Calculated properties

Calculations on the (100) surface of tetragonal Al4PAs2Sb (space group I-42m) (film thickness 14.4 Å) with r2SCAN yield a theoretical smallest direct gap of 0.642 eV. Calculations on tetragonal AlCu2Ta (space group P4mm) with LDA (remark: doubtful: it includes the strain energy of another functional's geometry) yield a formation energy of -0.12 eV per atom. Calculations on Ni_Pt in orthorhombic Pt2Nb (space group Immm) (1 out of 18) with r2SCAN yield a substitution energy of 0.82 eV. Calculations on Mn_Rh (q = 0) in tetragonal Rh2MnTi (space group P4/mmm) (32 atoms per supercell, pure elements as reference) with PBEsol yield a formation energy of 1.23 eV.